DFT results

1. cubic Cu (space group #225), (111) cleavage through a layer of substitutional Nb on Cu sites, Γ_Nb = 4.52 nm⁻² (1 per 4 primitive 2D cells), cell charge q = 0, cut between atomic planes spaced by 2.06 Å, post-cleavage state with Nb on the geometry-optimized surface: r2SCAN meta-GGA work function (of the face with Nb) 3.96 eV